Calculated properties

According to r²SCAN+rVV10, tetragonal CuZn<sub>2</sub>GaS<sub>4</sub> (space group I-4, tetragonal) has a modulus of rigidity (G) of 37 GPa and an elastic modulus of 97 GPa.